Computed values

Sc4GaB3O12 (P-1, No. 2) by vdW-DF-C09 (remark: doubtful: it includes the strain energy of another functional's geometry) -> E_form -2.8 eV atom⁻¹
titanium tantalum aluminum nitride (TiTaAlN) (P-6m2, No. 187) by MS2 -> cell volume per atom 13 Å³ per atom
HfPdGeSi (Pmn21, No. 31), lattice parameters set to TiPdGeSi values by optPBE-vdW -> density of states N(E) averaged over approximately EF ± 0.2 eV 0.378 states/eV per atom
BeZnS2 (P-4m2) by PBEsol -> bulk modulus B 88 GPa
Ag-Au-Al compound AgAu2Al (Cm, No. 8), lattice parameters set to MgAu2Al values by LDA -> calculated electronic band gap 0.0 eV
NbTaCo (Imma), on the lattice of NbTaV by PBEsol (remark: without LO-TO splitting) -> ω_max(Γ) 270 cm-1
Mg-Rh-Cu-Ga compound MgRhCuGa (Pmmm, No. 47) by r2SCAN+SOC -> E_form -0.4 eV atom⁻¹
ordered Ge0.25Si0.75 (R-3, No. 148), under uniaxial strain of +1% in the [0001] direction, other dimensions fixed by SG4 -> density of states N(E) averaged over approximately EF ± 0.2 eV 0.144 states/eV per atom, strain-induced change in total energy 0.911 meV/atom, axial stress under uniaxial loading (tensile positive) 1.684 GPa
bulk Janus 3R-MoSSe by r2SCAN+D3(BJ) -> lowest optical phonon frequency at Γ (imaginary shown as negative) 210.0 cm-1
Hf2TaSe4Te2 (P3m1, No. 156) by HSE06+D3(BJ) -> bulk modulus B 43 GPa
ordered ZrTa0.5Nb0.5Ge (Immm, No. 71), ε_biax = +3% in the (001) plane by PBEsol -> density of states N(E) averaged over approximately EF ± 0.2 eV 0.521 states/eV per atom, strain-induced change in total energy 31.79 meV/atom, avg. in-plane stress (+ = tension) 8.664 GPa
lanthanum nickel silicide (La2NiSi3) (Pmm2, No. 25) by HSE06 -> cell volume per atom 21 Å³ per atom